Computed values

At the r²SCAN+rVV10 level, trimethylchlorosilane (TMCS) on a bare (100)-oriented ZrN substrate (undissociated, 0.73 molecules/nm²) (remark: the program warned about an electronic state; at best metastable, as a reacted form is lower in r2SCAN+rVV10) shows a shortest bond from adsorbate Cl to surface Zr of 2.88 Å and a largest change in Si-Cl bond length on adsorption of 0.034 Å.